Simulation summary

compound	space group	functional	result
KSr3Zn2	P4mm	PBEsol	elastic stiffness constant C33 23.30 GPa; elastic stiffness constant C44 7.48 GPa; free-carrier plasma energy averaged over all directions 3.073 eV; ħω_p,ab 3.265 eV; bare c-axis plasma frequency ω_p,c 2.646 eV; direction-averaged resistivity scaling figure of merit (ρ_0λ) 21.68 10⁻¹⁶ Ω m²
TaGeP	P4/nmm	HSE03	elastic stiffness constant C33 433.8 GPa; elastic stiffness constant C44 98.81 GPa; Hill-averaged Poisson ratio 0.224; polycrystalline longitudinal elastic wave velocity v_l 5.807 km s⁻¹; polycrystalline shear wave velocity 3.465 km s⁻¹; Debye temperature derived from elastic moduli 454.9 K
MgAg2GeS4	P-42m	PBEsol	elastic stiffness constant C33 80.72 GPa; elastic stiffness constant C44 26.14 GPa; Hill-averaged Poisson ratio 0.373; polycrystalline longitudinal elastic wave velocity v_l 4.597 km s⁻¹; polycrystalline shear wave velocity 2.068 km s⁻¹; Debye temperature derived from elastic moduli 248.8 K
NiPd4Al5	P4/mmm	PBEsol	elastic stiffness constant C33 208.3 GPa; elastic stiffness constant C44 95.47 GPa; Hill-averaged Poisson ratio 0.349; polycrystalline longitudinal elastic wave velocity v_l 5.732 km s⁻¹; polycrystalline shear wave velocity 2.758 km s⁻¹; Debye temperature derived from elastic moduli 386.5 K
Ca2CuInS4	I-42m	PBEsol	elastic stiffness constant C33 74.12 GPa; elastic stiffness constant C44 2.08 GPa; Hill-averaged Poisson ratio 0.448
Hf5Ni3	P4/mmm	r2SCAN	elastic stiffness constant C33 191.4 GPa; elastic stiffness constant C44 42.09 GPa; Hill-averaged Poisson ratio 0.345; polycrystalline longitudinal elastic wave velocity v_l 4.042 km s⁻¹; polycrystalline shear wave velocity 1.966 km s⁻¹; Debye temperature derived from elastic moduli 253.9 K
CuNiSi4	R-3m	HSE06	elastic stiffness constant C33 150.6 GPa; elastic stiffness constant C44 12.69 GPa; Hill-averaged Poisson ratio 0.427; polycrystalline longitudinal elastic wave velocity v_l 5.912 km s⁻¹; polycrystalline shear wave velocity 2.110 km s⁻¹; Debye temperature derived from elastic moduli 296.6 K
CaPtAl3	I4mm	HSE06	elastic stiffness constant C33 141.1 GPa; elastic stiffness constant C44 39.06 GPa; Hill-averaged Poisson ratio 0.307; polycrystalline longitudinal elastic wave velocity v_l 4.996 km s⁻¹; polycrystalline shear wave velocity 2.638 km s⁻¹; Debye temperature derived from elastic moduli 325.1 K
Ca2PtSe	P4/mmm	PBEsol	elastic stiffness constant C33 123.1 GPa; elastic stiffness constant C44 18.49 GPa; Hill-averaged Poisson ratio 0.281; polycrystalline longitudinal elastic wave velocity v_l 3.933 km s⁻¹; polycrystalline shear wave velocity 2.170 km s⁻¹; Debye temperature derived from elastic moduli 247.8 K
Ti2ZnAl3	P63/mmc	HSE06	elastic stiffness constant C33 255.3 GPa; elastic stiffness constant C44 85.21 GPa; Hill-averaged Poisson ratio 0.189; polycrystalline longitudinal elastic wave velocity v_l 7.539 km s⁻¹; polycrystalline shear wave velocity 4.669 km s⁻¹; Debye temperature derived from elastic moduli 614.8 K
LaScNi2Sn2	P-3m1	PBEsol	elastic stiffness constant C33 135.1 GPa; elastic stiffness constant C44 49.57 GPa; Hill-averaged Poisson ratio 0.284; polycrystalline longitudinal elastic wave velocity v_l 4.667 km s⁻¹; polycrystalline shear wave velocity 2.561 km s⁻¹; Debye temperature derived from elastic moduli 311.6 K
HfPdGa	P-6m2	PBEsol	elastic stiffness constant C33 174.4 GPa; elastic stiffness constant C44 52.40 GPa; free-carrier plasma energy averaged over all directions 5.208 eV; ħω_p,ab 3.745 eV; bare c-axis plasma frequency ω_p,c 7.302 eV; direction-averaged resistivity scaling figure of merit (ρ_0λ) 9.892 10⁻¹⁶ Ω m²
V6Mo	R-3	PBEsol	elastic stiffness constant C33 276.9 GPa; elastic stiffness constant C44 70.59 GPa; Hill-averaged Poisson ratio 0.386; polycrystalline longitudinal elastic wave velocity v_l 6.233 km s⁻¹; polycrystalline shear wave velocity 2.690 km s⁻¹; Debye temperature derived from elastic moduli 382.2 K
In2GaAlO6	P-6m2	PBEsol	elastic stiffness constant C33 298.1 GPa; elastic stiffness constant C44 101.9 GPa; Hill-averaged Poisson ratio 0.311; polycrystalline longitudinal elastic wave velocity v_l 6.965 km s⁻¹; polycrystalline shear wave velocity 3.647 km s⁻¹; Debye temperature derived from elastic moduli 541.9 K
SrLaAg2P2	P-3m1	PBEsol	elastic stiffness constant C33 91.52 GPa; elastic stiffness constant C44 38.11 GPa; free-carrier plasma energy averaged over all directions 2.474 eV; ħω_p,ab 2.831 eV; bare c-axis plasma frequency ω_p,c 1.528 eV; direction-averaged resistivity scaling figure of merit (ρ_0λ) 30.56 10⁻¹⁶ Ω m²
Ca2AuN	R3m	PBEsol	elastic stiffness constant C33 114.9 GPa; elastic stiffness constant C44 31.10 GPa; Hill-averaged Poisson ratio 0.283; polycrystalline longitudinal elastic wave velocity v_l 4.092 km s⁻¹; polycrystalline shear wave velocity 2.250 km s⁻¹; Debye temperature derived from elastic moduli 277.5 K
YZrCu2Ga2	P-6m2	PBEsol	elastic stiffness constant C33 126.8 GPa; elastic stiffness constant C44 59.37 GPa; Hill-averaged Poisson ratio 0.263; polycrystalline longitudinal elastic wave velocity v_l 5.101 km s⁻¹; polycrystalline shear wave velocity 2.894 km s⁻¹; Debye temperature derived from elastic moduli 369.6 K
In2S2Te	I41md	PBEsol	elastic stiffness constant C33 30.04 GPa; elastic stiffness constant C44 11.64 GPa; Hill-averaged Poisson ratio 0.235; polycrystalline longitudinal elastic wave velocity v_l 2.605 km s⁻¹; polycrystalline shear wave velocity 1.534 km s⁻¹; Debye temperature derived from elastic moduli 160.9 K
InPbTe	R-3m	rVV10	elastic stiffness constant C33 40.21 GPa; elastic stiffness constant C44 7.65 GPa; Hill-averaged Poisson ratio 0.353
W2TiSiC4	P3m1	PBEsol	elastic stiffness constant C33 345.9 GPa; elastic stiffness constant C44 46.64 GPa; Hill-averaged Poisson ratio 0.373; polycrystalline longitudinal elastic wave velocity v_l 5.953 km s⁻¹; polycrystalline shear wave velocity 2.676 km s⁻¹; Debye temperature derived from elastic moduli 391.8 K
CsHgInI6	P312	PBEsol	elastic stiffness constant C33 11.51 GPa; elastic stiffness constant C44 3.80 GPa; Hill-averaged Poisson ratio 0.370; polycrystalline longitudinal elastic wave velocity v_l 1.769 km s⁻¹; polycrystalline shear wave velocity 0.804 km s⁻¹; Debye temperature derived from elastic moduli 74.41 K
Li2SiF6 (lithium silicofluoride)	P-31m	PBEsol	elastic stiffness constant C33 162.6 GPa; elastic stiffness constant C44 36.73 GPa; Hill-averaged Poisson ratio 0.235; polycrystalline longitudinal elastic wave velocity v_l 6.195 km s⁻¹; polycrystalline shear wave velocity 3.644 km s⁻¹; Debye temperature derived from elastic moduli 574.2 K
MoPd3	P63/mmc	PBEsol	elastic stiffness constant C33 414.7 GPa; elastic stiffness constant C44 72.94 GPa; highest Gamma-point phonon wavenumber of the calculated cell 236.0 1/cm; Hill-averaged Poisson ratio 0.326; polycrystalline longitudinal elastic wave velocity v_l 5.546 km s⁻¹; polycrystalline shear wave velocity 2.817 km s⁻¹
HfMo2C3	P-3m1	PBEsol	elastic stiffness constant C33 479.2 GPa; elastic stiffness constant C44 164.5 GPa; free-carrier plasma energy averaged over all directions 4.873 eV; ħω_p,ab 5.082 eV; bare c-axis plasma frequency ω_p,c 4.424 eV; direction-averaged resistivity scaling figure of merit (ρ_0λ) 9.421 10⁻¹⁶ Ω m²